Within PET-OMAD-S (machine-learned potential), Sr<sub>2</sub>CaMoO<sub>6</sub> in I4/m, tetragonal (remark: without LO-TO splitting) is found to have a top zone-centre optical mode of 792 cm-1.
TlFeO3 in R-3c (spins alternating (0001) planes) was studied in rVV10 (remark: doubtful: it includes the strain energy of another functional's geometry), where its total energy with respect to the ferromagnetically initialised solution equals 92.74 meV per Fe atom.
Within GFN1-xTB (tight binding), MoSSe in P-6m2, hexagonal (-0.5% uniaxial strain parallel to [11-20]) is found to have a CBM effective mass of 0.81 m_0.
rutile NiF2 in P42/mnm (-1.6% biaxial strain in the (001) plane) was studied in PBE+U, where its net spin moment equals 0.0 μB per atom.
ordered GaP<sub>0.5</sub>As<sub>0.5</sub> in P3m1, trigonal (under biaxial strain of +3% in the (0001) plane) was studied in GW (G0W0 from PBE), where its calculated minimum direct band gap equals 0.900 eV. Measurements on GaP0.5As0.5 (alloy, F-43m) find a smallest direct gap of 2.04 eV (polycrystal, 1e+17 carriers per cm³, 300 K, electroreflectance).
A sheet of TeMoO6 was studied in PET-MAD-S 1.6 (machine-learned potential) (remark: without LO-TO splitting), where its top zone-centre optical mode equals 1002 cm-1.
LaAl<sub>2</sub>ScO<sub>6</sub> in P3m1, trigonal was studied in PBE, where its formation enthalpy equals -2.8 eV per atom.
BP in R-3m was studied in r²SCAN+D3(BJ)+SOC, where its bulk modulus B<sub>0</sub> equals 171 GPa. Measurements on BP (F-43m) find a bulk modulus of 173 GPa.
Within PBE, an atomically thin sheet of LaYTe<sub>6</sub> (biaxially strained in plane by +0.75%) is found to have a WF of 4.9 eV.
Within GFN1-xTB (tight binding), Si is found to have a Poisson's ratio ν<sub>H</sub> in the Hill approximation of 0.264, an empirically predicted hardness H<sub>V</sub> of 7.112 GPa, a longitudinal wave velocity of the polycrystalline aggregate of 8.319 km s⁻¹, a transverse elastic wave velocity in the polycrystal of 4.712 km s⁻¹ and a Debye characteristic temperature from elastic data of 556.9 K. In experiments on it, the Poisson's ratio is 0.28 (diamond cubic, 300 K, (100) orientation), the Vickers hardness is 11.7 GPa (175 g load), the longitudinal speed of sound is 9 km/s (anisotropic), the transverse speed of sound is 5.4 km/s and the Debye temperature is 650 K (diamond, 0 K).
Within PBE+D3(BJ), SnPtS<sub>4</sub> in C2/m, monoclinic (under biaxial strain of -1% in the (100) plane) is found to have a mean atomic volume of 20 Å³/atom.
ordered MoS<sub>1.5</sub>Te<sub>0.5</sub> in Imm2, orthorhombic (+1.6% uniaxial strain parallel to [100]) was studied in PBE+D3(BJ), where its longest S–neighbour distance in the first coordination sphere equals 2.427 angstrom and its ⟨ε<sub>⊥</sub>⟩ equals -0.307 %.